polar orthorhombic (Pca21) ZrO2 with Tm on 18.8% of the cation sites and compensating vacancies on 4.69% of the O sites (stress-free, one quasi-random Zr26Tm6O61 cell, uniform polarization reversal through the tetragonal structure) was studied in r²SCAN+rVV10 (remark: not checked against measurements; the polar phase is strongly distorted; the reversed state isn't stable), where its kinetic barrier to reach the tetragonal polymorph equals 2.2 meV per formula unit.

Within r²SCAN+rVV10, polar orthorhombic (Pca21) Hf0.5Zr0.5O2 with Y on 6.25% of the cation sites and P on 6.25% of the cation sites (stress-free, one quasi-random Hf14Zr14Y2P2O64 cell, uniform polarization reversal through the tetragonal structure) (remark: not checked against measurements; the band's highest image may be no saddle; the tetragonal structure is distorted; the reversed state isn't stable) is found to have a kinetic barrier to reach the tetragonal polymorph of 38.6 meV per formula unit.